Calculated properties

Ru₂CoNi₂Al₃ [No. 160], (112̄0) slab, 10.2 Å thick film by r²SCAN => γ_surf 2.15 J/m2
Cd2HgO3 [R-3m], (11-20) surface, 3.4 Å film by r²SCAN => γ_surf 0.60 J/m2
Ag₄In [No. 166], (101̄1) slab, 7.7 Å thick film by HSE12s (remark: doubtful: it includes the strain energy of another functional's geometry) => γ_surf 0.61 J/m2
MgGa₅ [No. 12], (110) slab, 3.7 Å thick film by r²SCAN (remark: doubtful: it includes the strain energy of another functional's geometry) => γ_surf 0.68 J/m2